formula	system	method	remark	energetically favored charge state with the Fermi level at the top of the valence band of amorphous InGaZnO4 [e]	defect charge state with the Fermi level at the conduction band edge of amorphous InGaZnO4 [e]
V_O near the a-SiO2/a-InGaZnO4 interface	distance to interface 2 = 4.3 Å, in a-InGaZnO4, Zn coordination number 4	HISS	one site in one model; shallow levels aren't counted; a nearby site is lower; a lower state of another sort isn't counted; includes a wider rearrangement of the stack; a lower structure may be missing	2	0.00
V_O near the a-Al2O3/a-InGaZnO4 interface	2.0 Å from interface 1 in a-Al2O3, coordinated by 2 Al and 1 In	TASK	one site in one model; shallow levels aren't counted; a lower structure may be missing	2	0.00